(100)-oriented SnSi2Ge3 surface [I-4m2], 4.1 Å film, hydrogen-capped by DFT-PBE => E_vac − E_CBM 3.25 eV
3C-SiC [F-43m], (110) surface, 9.2 Å film, hydrogen-capped by DFT (LDA) => E_vac − E_CBM 3.29 eV
(110)-oriented NaCl-type barium selenide surface, 9.3 Å film by PBEsol+D3 => E_vac − E_CBM 1.99 eV; vs measured: BaSe (cubic, Fm-3m): electron affinity 0.95 eV (298 K)
Ga2NP [P3m1], (11-20) surface, 3.5 Å film by DFT-PBE => E_vac − E_CBM 3.14 eV
(110)-oriented HfSnS4 surface [Imma], 10.2 Å film by DFT-PBEsol => E_vac − E_CBM 5.10 eV
(001)-oriented rutile hafnium oxide surface, 9.6 Å film by RPBE => E_vac − E_CBM 1.50 eV; vs measured: HfO2 (phase not stated): electron affinity 2.7 eV
magnesium metavanadate (MgV2O6) [C2/m], (110) face, 13.0 Å film by DFT-PBEsol => E_vac − E_CBM 5.25 eV
(110)-oriented rutile germanium dioxide surface [P42/mnm], 9.4 Å film by DFT-PBEsol => E_vac − E_CBM 6.30 eV
tetradymite-type Sb2SeTe2 [R-3m], two-dimensional crystal, 1 layer by DFT (LDA) => E_vac − E_CBM 4.55 eV
yttrium niobate (YNbO4) [P2/c], (001) face, 10.5 Å film by RPBE => E_vac − E_CBM 3.33 eV
Ga2TeSe [P63mc], two-dimensional crystal, 3 layers by DFT (LDA) (remark: doubtful) => E_vac − E_CBM 4.93 eV
(001)-oriented clinopyroxene magnesium metagermanate surface [C2/c], 10.3 Å film by DFT-PBEsol => E_vac − E_CBM 4.65 eV
Si2Ge2H, sheet, with Cl for the outermost H by DFT-PBE => E_vac − E_CBM 5.24 eV
WSeTe [P-3m1], two-dimensional crystal, 2 layers by rVV10 => E_vac − E_CBM 3.46 eV
(110)-oriented zinc-blende boron phosphide surface, 6.4 Å film by r²SCAN+D3(BJ) => E_vac − E_CBM 5.10 eV
(010)-oriented GeSi3 surface [Imm2], 19.2 Å film, hydrogen-capped by DFT (r2SCAN) => E_vac − E_CBM 3.79 eV
indium arsenide (InAs), (110) thin film, about 9 Å thick, with N for the outermost As by DFT-PBEsol => E_vac − E_CBM 4.69 eV
gallium antimonide (GaSb), (110) thin film, about 11 Å thick, with Bi for the outermost Sb by PBE+D3(BJ) => E_vac − E_CBM 3.79 eV
SrZnPF, (100) thin film, about 8 Å thick by DFT-PBE => E_vac − E_CBM 2.57 eV
(11-20)-oriented Cd2HgZn2S5 surface [R3m], 8.0 Å film by DFT (LDA) => E_vac − E_CBM 4.53 eV
CsCl, (110) film, about 8 Å thick by DFT-PBE => E_vac − E_CBM 0.95 eV
(100)-oriented Ga2AlSb3 surface [I-4m2], 8.8 Å film by HSE06@PBE => E_vac − E_CBM 3.73 eV
(110)-oriented B2 rubidium iodide surface, 9.2 Å film by DFT-PBEsol => E_vac − E_CBM 1.80 eV; vs measured: RbI (Fm-3m): electron affinity 1.2 eV
Sn3PbS2Se2, sheet by DFT-PBEsol (remark: doubtful) => E_vac − E_CBM 3.12 eV